amorphous In-Ga-Zn oxide (In:Ga:Zn = 5:1:6), O atom (bonded to 4 Zn; 3.14 Å from the defect) at interstitial H (charge -1; as a hydroxyl; nearest metals In at 2.7 Å, Zn at 2.7 Å, Ga at 2.8 Å, Zn at 2.8 Å and Zn at 3.3 Å)
functional: DFT-r2SCAN
remark: not checked against measurements; a learned potential made the glass; it may ionize in a larger cell; metals trap two of the electrons, and in HSE06 such forms are almost never as stable as charge +1; without the cell's charged background, about 0.2 eV higher per unit of positive charge; with the core hole its sign may differ
initial-state chemical shift of the O 1s binding energy from its mean in the defect-free film: 0.02 eV
initial-state O 1s core-level binding energy shift relative to the same atom in the defect-free structure: 0.06 eV

hydroxylated β-Ga<sub>2</sub>O<sub>3</sub>(010) surface with 5.8 terminal and 5.8 bridging OH groups per nm², C atom (in C2H6GaO3; bonded to 3 H and O) of the adsorbed product of the step O-GaMe2* + O3 → O-GaMe(OOOMe)* (earlier: GaMe3 binds at O-H and loses Me as CH4), coverage 0.73 × 10¹⁴ cm⁻²
functional: r2SCAN on r2SCAN+rVV10 geometries
remark: the product may have lower forms
ground-state Bader charge of C: 0.42 e
Bader charge on C in the core-hole state, including the charge of the hole: -0.63 e
Bader electrons gained by the adsorbate upon core-hole creation (overestimates the charge transfer): 0.13

a-InGaZnO (In:Ga:Zn = 1:4:1), In atom (bonded to 5 O; 3.07 Å from the defect) at interstitial H (charge +1; as a hydroxyl; nearest metals Ga at 2.4 Å, Ga at 2.4 Å, Ga at 2.7 Å, In at 3.1 Å and Ga at 3.1 Å)
functional: HSE06 on r2SCAN geometries
remark: such values missed their lab check, which had only other elements; a learned potential made the glass
¹¹⁵In NQCC (C_Q): 159 MHz

(100)-oriented Si<sub>0.5</sub>Ge<sub>0.5</sub> (2×1 surface reconstruction, termination of 1 Cl/dimer atom), one impact of a neutral 25 eV Xe atom, at normal incidence onto a 0 K slab, aimed 0.1 Å from the highest Si, flight line 0.64 Å from Cl (1.9 Å above the top) and 0.10 Å from Si (at the top), depth below the top host atom, heights above it negative
functional: r2SCAN molecular dynamics
remark: one trajectory, not a mean
projectile depth position (t = 1.3 fs): -5.96 Å
projectile depth position (t = 11.6 fs): -5.34 Å
projectile depth position (t = 22.3 fs): -4.69 Å
projectile depth position (t = 33.4 fs): -4.04 Å
projectile depth position (t = 43.3 fs): -3.53 Å
projectile depth position (t = 46.2 fs): -3.41 Å

aqueous-phase attack of the HF<sub>2</sub>⁻ ion that cleaves the Si–N bond of SiF<sub>3</sub>-N(SiH<sub>3</sub>)<sub>2</sub> (a cluster representing silicon nitride), 2 additional explicit H₂O, etchant at 1 mol L⁻¹, associative reaction path
functional: ωB97M-V/C-PCM//B3LYP-D4
remark: this method missed its lab check; the change with temperature is unreliable; ωB97M-V's Si-N barriers are far below those from measured etch rates
per-bond log10 TST rate (rate in s⁻¹) for 1 M etchant at T = 80 °C: 4.6

polar orthorhombic (Pca21) HfO<sub>2</sub> with Ba on 3.12% of the cation sites and W on 3.12% of the cation sites, cell and ions relaxed to zero stress, single Hf<sub>30</sub>BaWO<sub>64</sub> SQS cell, single-domain state, 1 along the long axis, 3 along P measured from the fluorite phase
functional: DFT-HSE06
remark: not checked against measurements
second-order elastic constant C44: 91 GPa
second-order elastic constant C55: 73 GPa
second-order elastic constant C66: 119 GPa

As<sub>2</sub>Se<sub>3</sub> in non-crystalline form, reaction As-Se + H2 → As-H + H-Se of one molecule with one As-Se bond, at one 2.46 Å bond picked as typical, with the attacked As bonded to 3 Se, and the leaving Se to 1 Se and 1 As at an angle of 108° to the bond
functional: PBE0-D3(BJ) on r2SCAN+rVV10 geometries
remark: the same calculation in r2SCAN+rVV10 missed its lab check on reaction energies; a learned potential made the glass
energy of the product minus that of the free molecule plus the empty glass: 0.13 eV

fluorinated alpha-Al<sub>2</sub>O<sub>3</sub>(0001), 15.3 F/nm², ligand transfer F* + In(CH3)3 → CH3* + InF(CH3)2, which hands CH3 to a top Al atom (originally bonded to 3 O and 3 F), surface unit cell of 1.37 nm²
functional: transition-state theory on rev-vdW-DF2//r2SCAN+rVV10
remark: r2SCAN+rVV10 missed its lab check on barriers; the products lie above the transition state
log10 k<sub>ads</sub>→TS (s⁻¹) at 150 °C, adsorbed state as reactant: -3.9
log10 k<sub>ads</sub>→TS (s⁻¹) at 250 °C, adsorbed state as reactant: -0.8
log10 k<sub>ads</sub>→TS (s⁻¹) at 350 °C, adsorbed state as reactant: 1.3